Computed values

r²SCAN gives the (311) surface of BiNi2O4 (Fd-3m) an ionization energy of 4.75 eV.

r²SCAN+rVV10 gives Bi2 Pb1 Te4(100) (C2/c, monoclinic) an ionization energy of 4.82 eV.

r²SCAN gives ilmenite lithium metaniobate(0001) an ionization energy of 7.01 eV.

r²SCAN predicts that B1 O9 P2 Ta1(110) (P2/c, monoclinic) has an ionization energy of 9.07 eV.